Computed values

According to AM05, Mg3Cu2Zn2P4 (space group P-3m1) (-1.6% uniaxial strain along [11-20]) has a D(E) averaged from about 0.4 eV below to about 0.4 eV above E_F of 0.068 states/eV per atom.
According to DFT (LDA), Ta12RhAuSb2 (space group Pmm2) (+0.8% biaxial strain in the (001) plane) has a D(E) averaged from about 0.4 eV below to about 0.4 eV above E_F of 0.850 states/eV per atom.
At the DFT-PBEsol level, NiS (space group Cmc2_1) shows a D(E) averaged from about 0.4 eV below to about 0.4 eV above E_F of 0.988 states/eV per atom.
According to v2-sregTM, ordered Mo0.5W0.5Si2 (space group P4/nmm) has a D(E) averaged from about 0.4 eV below to about 0.4 eV above E_F of 0.104 states/eV per atom.